At the MACE-MPA-0 (machine-learned potential) level, Hf$_2$FePt$_3$ [R-3m] shows a modulus of rigidity (Hill average) of 87.42 GPa, an aggregate Young's modulus Y (VRH) of 230.8 GPa, an elastic stiffness c11 of 351.9 GPa, an elastic stiffness c12 of 153.1 GPa, an elastic stiffness c13 of 139.5 GPa and an elastic stiffness c33 of 356.9 GPa.

At the DFT (PBEsol) level, Mg2ZrO4 [Imma] (+1% uniaxial strain along [010]) (remark: doubtful) shows a m$_h$* (harmonic average over directions) of 1.706 m₀.